Simulation summary

PET-OMat-S (machine-learned potential) gives CrVO₄ (P4̄2₁m, no. 113) (+2.4% biaxial strain in the (100) plane) a ΔE vs. the undeformed cell of 10.33 meV per atom and an avg. in-plane stress (+ = tension) of 6.776 GPa.